{"compound": "InGaAl2P4", "space_group": "Cm", "system": "-4.5% biaxial strain in the (001) plane", "method": "GFN1-xTB (tight binding)", "total energy per atom referenced to zero strain [meV/atom]": 35.57, "average in-plane stress (tensile positive) [GPa]": -5.786}